DFT results

r2SCAN+rVV10 predicts that SiI4 adsorbed on a free monolayer of MoS2 (coverage 0.72 per nm², intact) has a minimum nonbonded I(ads)···S(surf) distance of 3.73 Å and a largest Δd(I-Si) on adsorption of -0.002 Å.